Computed values

| Crystal | Case | Functional | Remark | Result |
|---|---|---|---|---|
| Zn-precovered Mo(110) (14.3 Zn per nm²) with adsorbed MoF5 | slab cell with a surface area of 1.12 nm² | RPBE//rev-vdW-DF2 | the same calculation in rev-vdW-DF2 missed its lab check on clean surfaces | adsorbate binding energy (negative = attractive) 0.02 eV |
| Cl-precovered Ru(0001) (6.9 Cl per nm²) with adsorbed BH3 | slab cell with a surface area of 1.02 nm² | rev-vdW-DF2 | this method missed its lab check on clean surfaces | adsorbate binding energy (negative = attractive) -1.58 eV; ΔE_ads relative to the clean surface (positive = weaker adsorption) 1.42 eV |